Computed values

When AgPt (Pmmm) (3 + 3 superlattice) is calculated with DFT (PBEsol), the mean distance from Ag to its 12 nearest neighbours is 2.824 Å.